When the band of the Si-Si stretch of SiH3 bonded to Si (mixed with the motion of the slab's own bonds; one mode per cell) at the reacting site after the step Si2H6(g) → Si2H5* + H* (at the two atoms of one dimer (bare Si and bare Si)) on otherwise H-covered Si(001)-2×1 (2.4 nm² cell) is calculated with r²SCAN+rVV10 (remark: not checked against measurements; the product may have lower forms), the IR intensity per cell from the dynamic dipole normal to the surface is 0.0 km/mol.